At the LAK on r2SCAN geometries level, an O atom (bonded to 1 In, 1 Ga and 1 Zn; to 2 In, 1 Ga and 1 Zn without the defect; 2.66 Å from the defect) at an O vacancy (charge 0; the missing O was bonded to 1 In, 1 Ga and 2 Zn; nearest metals Zn at 1.4 Å, Zn at 1.7 Å, In at 2.3 Å, Ga at 2.7 Å and Ga at 3.1 Å) in amorphous InGaZnO4 (cooled at 3 K/ps) (remark: such values missed their lab check; a learned potential made the glass; includes a lasting rearrangement of the glass; the sign means little, as η is near 1) shows an oxygen-17 quadrupolar coupling C_Q of -4.41 MHz.